## Ba3Sc4O9 (R-3m)
r2SCAN0 results
electronic permittivity: 3.87
lowest optical vibration at Γ: -62 cm⁻¹
highest vibration at Γ, with the longitudinal shift: 754 cm⁻¹